DFT results

Formula & Symmetry & System & Functional & Remark & ρ(300 K) [μΩ·cm] \\
\hline
SrZnAg & P-6m2 & - & r2SCAN meta-GGA & - & 14.7 \\
BaNiSnGe2 & I4mm & - & DFT (PBEsol) & - & 17.2 \\
HfTiB4 & Pmmm & - & DFT (PBEsol) & - & 6.1 \\
YRhC2 & Amm2 & - & DFT (PBEsol) & - & 39.9 \\
PdIn & P6/mmm & - & r2SCAN meta-GGA & - & 11.3 \\
Au2NiIn & I-4m2 & - & DFT (PBEsol) & - & 11.1 \\
Y4Ru3In & P4/mmm & on the lattice of Sc4Ru3In & r2SCAN meta-GGA & - & 11.4 \\
NbZn & P2_1/m & on the lattice of MoZn & DFT (PBEsol) & - & 20.8 \\
WPt3 & Pm-3m & - & r2SCAN meta-GGA & doubtful & 60.2 \\
Hf4GaSi & I422 & - & r2SCAN meta-GGA & - & 27.3 \\
ScYInGa & P4mm & - & DFT (PBEsol) & - & 35.9 \\
HfNbCSn & P-6m2 & - & DFT (PBEsol) & - & 33.1 \\
TaWVC3 & R3 & - & r2SCAN meta-GGA & doubtful & 63.9 \\
CaLuZn4 & F-43m & - & r2SCAN meta-GGA & - & 17.3 \\
Ta2NbW5 & Pmm2 & - & DFT (PBEsol) & - & 42.3 \\
HfZrMoGa & P4mm & - & r2SCAN meta-GGA & - & 26.4 \\